When Cl6HgNa2Pb (R3) is calculated with DFT-r2SCAN, the r2SCAN gap without the coupling is 2.76 eV.
When ordered HgTe0.5Se0.5 (P-4m2) is calculated with r2SCAN+rVV10, the field gradient Vzz (Te) is 5.91 ×10²¹ V/m², the field gradient's asymmetry (Te) is 0.00, the field gradient Vzz (Se) is -4.51 ×10²¹ V/m² and the field gradient's asymmetry (Se) is 0.00.
We ran DFT-r2SCAN on AlRu2W (P4/mmm) and found that its volume is 13.9 Å³ per atom.
When Ga3Mg2Pd (P6_3/mmc) is calculated with DFT-r2SCAN, the interband ε2 (0.5 eV) is 56, the interband ε2 (0.75 eV) is 38, the interband ε2 (1 eV) is 51, the interband ε2 (1.25 eV) is 58, the interband ε2 (1.5 eV) is 44 and the interband ε2 (2 eV) is 29.